Task: estimate the GGA-PBE result for YTaO4 (space group C2/m) (-3% uniaxial strain along [100]).
Answer: energy relative to the unstrained structure 7.531 meV/atom and uniaxial normal stress (compression negative) -4.997 GPa

Task: estimate the GGA-PBEsol result for a freestanding sheet of Ba$_{3}$SnO$_{4}$ (uniaxial strain ε$_{xx}$ = +1%, x ∥ shortest lattice vector).
Answer: energy relative to the unstrained structure 0.227 meV/atom and in-plane uniaxial stress (+ tensile, − compressive) 0.260 N/m

Q: What does PET-MAD-S 1.6 (machine-learned potential) give for TaNbCN (space group P4/mmm) (-1.2% biaxial strain in the (100) plane)?
A: The energy relative to the unstrained structure is 3.872 meV/atom and the avg. in-plane stress (+ = tension) is -4.937 GPa.

Task: estimate the PET-OMAD-S (machine-learned potential) result for Ge$_{5}$C$_{7}$ (space group Cm, monoclinic) ((010) biaxial strain, ε = -1.5%).
Answer: energy relative to the unstrained structure 3.644 meV/atom and avg. in-plane stress (+ = tension) -3.267 GPa

Task: estimate the PET-MAD-S 1.6 (machine-learned potential) result for Mo$_{3}$Mn$_{3}$Pt$_{2}$ (space group P$\bar{6}$m2, hexagonal) (+2.4% strain along [1$\bar{1}$00], no Poisson relaxation).
Answer: energy relative to the unstrained structure 8.037 meV/atom and uniaxial normal stress (compression negative) 7.761 GPa

Q: What does GFN1-xTB (tight binding) give for beta-Si$_{3}$N$_{4}$ (+3.6% strain along [11$\bar{2}$0], no Poisson relaxation)?
A: The energy relative to the unstrained structure is 14.31 meV/atom and the uniaxial normal stress (compression negative) is 11.07 GPa.

Q: What does LDA give for WMoS$_{4}$ (space group P$\bar{6}$m2, hexagonal) ((0001) biaxial strain, ε = -1.5%)?
A: The energy relative to the unstrained structure is 7.946 meV/atom and the avg. in-plane stress (+ = tension) is -4.849 GPa.

Task: estimate the GGA-PBEsol result for calcite-type ScBO$_{3}$ (applied [0001]–[1$\bar{1}$00] shear of +3.6%).
Answer: energy relative to the unstrained structure 3.120 meV/atom and shearing stress (τ) 2.746 GPa

Q: What does GFN1-xTB (tight binding) give for SiGe (space group P3m1, trigonal) (under uniaxial strain of +1% in the [1$\bar{1}$00] direction)?
A: The energy relative to the unstrained structure is 0.764 meV/atom and the uniaxial normal stress (compression negative) is 1.063 GPa.

Task: estimate the EAM (force field) result for Fe$_{2}$CuNi$_{5}$ (space group Pmmm, orthorhombic) ((001) biaxial strain, ε = +0.5%).
Answer: energy relative to the unstrained structure 0.248 meV/atom and avg. in-plane stress (+ = tension) 0.691 GPa

Task: estimate the PET-OMat-S (machine-learned potential) result for InGa3Al2N6 (space group P-4m2) (-0.75% biaxial strain in the (110) plane).
Answer: energy relative to the unstrained structure 1.069 meV/atom and avg. in-plane stress (+ = tension) -1.907 GPa

Q: What does SevenNet-0 (machine-learned potential) give for Si$_{5}$GeP$_{8}$ (space group Pm, monoclinic) (+3% biaxial strain in (010), no Poisson relaxation)?
A: The energy relative to the unstrained structure is 11.74 meV/atom and the avg. in-plane stress (+ = tension) is 2.720 GPa.

Task: estimate the GFN1-xTB (tight binding) result for zinc-blende GaAs (under uniaxial strain of +3% in the [110] direction).
Answer: energy relative to the unstrained structure 4.821 meV/atom and uniaxial normal stress (compression negative) 2.101 GPa

Task: estimate the PET-OMAD-S+D3(BJ) (machine-learned potential) result for GeSi$_{5}$N$_{8}$ (space group Pm, monoclinic) (applied [001]–[010] shear of +2.25%).
Answer: energy relative to the unstrained structure 1.387 meV/atom and shearing stress (τ) 1.830 GPa

Q: What does PW91 give for stannite Cu$_{2}$ZnGeTe$_{4}$ (under uniaxial strain of +3% in the [001] direction)?
A: The energy relative to the unstrained structure is 2.955 meV/atom and the uniaxial normal stress (compression negative) is 1.222 GPa.

Task: estimate the PET-OMat-S (machine-learned potential) result for MnFeCo2Ni4 (space group Pmm2) (+1% uniaxial strain along [001]).
Answer: energy relative to the unstrained structure 0.443 meV/atom and uniaxial normal stress (compression negative) 1.289 GPa